Simulation summary

| Crystal | Space group | Case | Functional | Remark | Result |
|---|---|---|---|---|---|
| Al₄Nb₃C₆ | R3̄m, no. 166 | neutral Al-on-Nb antisite (site 1 of 2), 52-atom simulation cell | DFT (LDA) | - | density of states N(E) averaged over approximately EF ± 0.4 eV 0.237 states/eV per atom |
| Ti₅VN₃ | Cmmm, no. 65 | substitutional S on the N site (site 4 of 4), 1-in-12 replacement | DFT-HSE06 | - | ΔE_sub 2.5 eV |
| AuAsTe₄ | C2/m, no. 12 | (010)-oriented surface, 6.3 Å thick film | DFT-r2SCAN | doubtful: the gap is so narrow that the bands may be crossed or inverted | theoretical band gap Eg 0.1 eV |
| In2BiSe4 | Imma | Ge substituting for In (6-fold site), 1 in 8 | r²SCAN+rVV10+SOC | - | density of states N(E) averaged over approximately EF ± 0.4 eV 0.254 states/eV per atom |
| Ca₂AuGa | P4/mmm, no. 123 | - | mBEEF | - | theoretical band gap Eg 0.0 eV |
| Nb₂VCN₂ | P3m1, no. 156 | substitutional F on the C site (6-fold site), 1-in-8 replacement | GAM | - | density of states N(E) averaged over approximately EF ± 0.4 eV 0.431 states/eV per atom |
| U₂Ir₂Sn | P4/mbm, no. 127 | (100)-oriented surface, 7.6 Å thick film | DFT-PBEsol | - | workfunction 3.4 eV |
| AcHO₂ | P2₁, no. 4 | (100)-oriented surface, 8.5 Å thick film | DFT-HSE06 | - | surface energy per unit area 0.5 J/m² |
| SiC2N4 | Pn-3m | - | DFT-HSE06 | - | theoretical largest gap near EF 5.452 eV; theoretical electronic gap between occupied and empty levels 5.452 eV |
| BaAuGa2 | - | (001) film, about 14 Å thick (on the ordered crystal's own axes), with Al for the outermost Ga | DFT-r2SCAN | - | workfunction 3.5 eV |
| Sc4ZnC2Bi | P-6m2 | (11-20) surface, 5.0 Å film | DFT-PBEsol | - | workfunction 3.5 eV |
| ordered Hf₀.₂₅Zr₀.₇₅Sb₀.₅P₀.₅ | P3m1, no. 156 | neutral Hf vacancy, 32-atom host supercell, chemical potentials taken from the elemental phases | DFT-PBEsol | - | formation enthalpy 3.6 eV |
| Ga₃NP₂ | Imm2, no. 44 | (010)-oriented surface, 21.9 Å thick film | mBEEF | doubtful: it includes the strain energy of another functional's geometry | surface energy per unit area 0.8 J/m² |
| Ca₂SnS₄ | Pbam, no. 55 | (100)-oriented surface, 14.1 Å thick film | DFT-HSE06 | - | surface energy per unit area 0.8 J/m² |
| Hf₂CuZn₆ | P3̄m1, no. 164 | - | PET-OMat-S (machine-learned potential) | - | average volume per atom 16 Å3/atom |
| CaIrO₃ | - | (001) film, film thickness ~10 Å | HISS | doubtful: this k-mesh is coarse for a metal | workfunction 5.2 eV |
| Fe₃C | R3̄c, no. 167 | - | mTASK | - | density of states N(E) averaged over approximately EF ± 0.4 eV 0.483 states/eV per atom; spin polarization near the Fermi level -52.22 %; maximum local spin moment 2.434 μB |
| Ti2ZnAl3 | P63/mmc | (10-10) surface, 8.9 Å film | BEEF-vdW | - | theoretical band gap Eg 0.0 eV |
| V2MoIr | Fm-3m | W substituting for V, 1 in 16 | DFT-r2SCAN | - | density of states N(E) averaged over approximately EF ± 0.4 eV 1.088 states/eV per atom |
| TiVO₄ | Imm2, no. 44 | (010)-oriented surface, 9.4 Å thick film | DFT-r2SCAN | - | surface energy per unit area 0.7 J/m² |
| TiMo₃S₇Se | Pm, no. 6 | - | r²SCAN+D3(BJ) | - | cell length a 5.606 Å; length of lattice vector b 3.214 Å; cell parameter along the c axis 12.25 Å |
| AgMnSe2 | R3m | - | PET-OMat-S (machine-learned potential) | not the ground state | elastic stiffness constant C44 12.27 GPa; ν (Hill average) 0.401; polycrystalline longitudinal sound velocity 3.496 km s⁻¹; transverse sound velocity vt of the polycrystalline aggregate 1.420 km s⁻¹; Debye characteristic temperature from elastic data 170.6 K |
| Al2S2Se | I41md | neutral Al vacancy, 40-atom cell | DFT-HSE06 | - | average outward breathing displacement of the defect's nearest neighbours -0.402 Å; largest displacement magnitude among host-lattice atoms 1.061 Å |
| La₃Pt₉ZnB₂ | P3̄m1, no. 164 | substitutional C on the B site, 1-in-4 replacement | DFT-r2SCAN | - | cell length a 5.791 Å; cell parameter along the c axis 9.356 Å; average distance from the dopant site to its 6 nearest neighbors 2.108 Å; change in average atomic volume -0.122 % |